{"compound": "amorphous Al2O3 with an amorphous HfO2 overlayer", "system": "Hf atom (bonded to 8 O at 2.06 to 2.54 Å; 2.7 Å from the defect's centre; 3.0 Å into the amorphous HfO2 from the interface) at interstitial H (charge +1; 1.9 Å into the amorphous HfO2 from the interface) in a stack", "method": "PBEsol ΔSCF on HSE06 geometries", "remark": "atoms' shifts narrowly missed their lab check; one small model of the interface; includes a wider rearrangement of the stack; the frozen core made Hf's shifts 21% too large in test molecules", "Hf 4f BE shift vs. the same atom without the defect [eV]": 0.41, "initial-state Hf 4f binding energy shift relative to the same atom in the defect-free structure [eV]": 0.48, "final-state term of ΔEB(Hf 4f) relative to the same atom in the defect-free model [eV]": -0.07}
{"compound": "amorphous HfO2 on monolayer WSe2", "system": "Hf atom (bonded to 6 O at 2.04 to 2.29 Å; 3.4 Å from the defect's centre; 5.1 Å into the amorphous HfO2 from the interface) at interstitial H (charge +1; 6.7 Å into the amorphous HfO2 from the interface) in a stack", "method": "HSE06 ΔSCF on HSE06+D3(BJ) geometries", "remark": "atoms' shifts narrowly missed their lab check; one small model of the interface; includes a wider rearrangement of the stack; the frozen core made Hf's shifts 21% too large in test molecules", "EB − ⟨EB⟩ for Hf 4f (average taken inside the amorphous HfO2 without the defect) [eV]": 0.60}
{"compound": "β-silicon nitride", "space_group": "P6_3/m", "system": "hafnium substituting for silicon next to boron substituting for silicon, charge -1, atom: Hf with 5 N at 1.97 to 2.60 Å, part of the defect", "method": "HSE06 ΔSCF on r2SCAN geometries", "remark": "such values missed their lab check, which had only other elements; the frozen core may make Hf's shifts 10 to 20% too large", "Hf 4f core-level binding energy shift relative to substitutional Hf on the Si site in charge state 0 [eV]": -0.58}
{"compound": "monoclinic HfO2(001) film on an amorphous SiO2 substrate", "system": "Hf atom (bonded to 6 O at 2.10 to 2.60 Å and 1 Hf at 3.56 Å; 1.8 Å from the defect's centre; 6.4 Å into the monoclinic HfO2 from the other interface) at an O vacancy (charge -2; 5.9 Å into the monoclinic HfO2 from the interface) in a stack", "method": "HSE06 ΔSCF", "remark": "atoms' shifts narrowly missed their lab check; one small model of the interface; the frozen core made Hf's shifts 21% too large in test molecules", "Hf 4f core-level shift (CLS) referenced to the mean binding energy within the m-HfO2 in the absence of the defect [eV]": -2.11}
{"compound": "monoclinic hafnium oxide", "space_group": "P2_1/c", "system": "interstitial hydrogen atom next to lanthanum substituting for hafnium, charge 0, atom: Hf with 7 O at 2.05 to 2.18 Å, 2.7 Å from the defect", "method": "r2SCAN ΔSCF", "remark": "such values missed their lab check, which had only other elements; the frozen core may make Hf's shifts 10 to 20% too large", "ΔEB(Hf 4f) relative to the perfect crystal [eV]": 0.19, "initial-state term of ΔEB(Hf 4f) (defective minus perfect crystal) [eV]": 0.20, "ΔEB(Hf 4f) due to final-state effects (vs. the pristine host) [eV]": -0.01}
{"compound": "ordered Hf0.5Zr0.5O2", "space_group": "Pc", "system": "lanthanum substituting for hafnium next to aluminum substituting for zirconium, polar orthorhombic phase, Hf and Zr in alternate (001) planes, charge -2, atom: Hf with 7 O at 1.99 to 2.31 Å, 3.8 Å from the defect", "method": "r2SCAN ΔSCF", "remark": "such values missed their lab check, which had only other elements; the frozen core may make Hf's shifts 10 to 20% too large", "ΔEB(Hf 4f) relative to the perfect crystal [eV]": -0.55, "initial-state term of ΔEB(Hf 4f) (defective minus perfect crystal) [eV]": -0.54, "ΔEB(Hf 4f) due to final-state effects (vs. the pristine host) [eV]": -0.01}
{"compound": "amorphous HfO2 on amorphous In3GaZn2O8", "system": "Hf atom (bonded to 6 O at 2.04 to 2.24 Å and 1 Hf at 3.73 Å; 2.1 Å from the defect's centre; 6.0 Å into the amorphous HfO2 from the other interface) at an O vacancy (charge 0; 4.4 Å into the amorphous HfO2 from the interface) in a stack", "method": "HSE06 ΔSCF", "remark": "atoms' shifts narrowly missed their lab check; one small model of the interface; the frozen core made Hf's shifts 21% too large in test molecules", "EB − ⟨EB⟩ for Hf 4f (average taken inside the amorphous HfO2 without the defect) [eV]": -0.70}
{"compound": "(001)Si/HfO2 structure", "system": "Hf atom (bonded to 5 O at 1.96 to 2.15 Å; 3.7 Å from the defect's centre; 2.3 Å into the amorphous HfO2 from the interface) at a Si vacancy (charge 0; 0.4 Å into the Si from the interface) in a stack", "method": "r2SCAN ΔSCF on HSE06 geometries", "remark": "atoms' shifts narrowly missed their lab check; one small model of the interface; the frozen core made Hf's shifts 21% too large in test molecules", "Hf 4f BE shift vs. the same atom without the defect [eV]": 0.29}
{"compound": "a-HfO2/1L-MoS2 heterostructure", "system": "Hf atom (bonded to 6 O at 2.07 to 2.21 Å; 2.1 Å from the defect's centre; 5.3 Å into the amorphous HfO2 from the interface) at an O vacancy (charge 0; 5.1 Å into the amorphous HfO2 from the interface) in a stack", "method": "HSE06 ΔSCF on HSE06+D3(BJ) geometries", "remark": "atoms' shifts narrowly missed their lab check; one small model of the interface; the frozen core made Hf's shifts 21% too large in test molecules", "EB − ⟨EB⟩ for Hf 4f (average taken inside the amorphous HfO2 without the defect) [eV]": -0.83}
{"compound": "amorphous InGa3Zn2O8 with an amorphous HfO2 overlayer", "system": "Hf atom (bonded to 6 O at 2.01 to 2.25 Å and 1 F at 2.20 Å; bonded to the added F; 0.2 Å into the amorphous HfO2 from the interface) at an O vacancy with added 2 F (charge +2; 1.5 Å into the amorphous HfO2 from the interface) in a stack", "method": "HSE06 ΔSCF", "remark": "atoms' shifts narrowly missed their lab check; one small model of the interface; includes a wider rearrangement of the stack; the frozen core made Hf's shifts 21% too large in test molecules", "EB − ⟨EB⟩ for Hf 4f (average taken inside the amorphous HfO2 without the defect) [eV]": -0.04}